Simulation summary

Calculations on the (100) surface of Al5PAs4 (Imm2) (8.0 Å film) with PBEsol yield a surface formation energy of 0.84 J/m2.
With LDA (VWN), we obtain for the rock salt HfN (001) surface (6.8-Å-thick slab) (remark: doubtful: it includes the strain energy of another functional's geometry) a surface formation energy of 1.89 J/m2.
With MACE-MPA-0 (machine-learned potential), we obtain for the TaN (10-10) surface (P-62m) (15.1-Å-thick slab) a surface formation energy of 2.67 J/m2.
Calculations on the WMgO$_{4}$ (110) surface (I4$_{1}$/amd) (7.1-Å-thick slab) with PET-MAD-S 1.6 (machine-learned potential) yield a surface formation energy of 0.71 J/m2.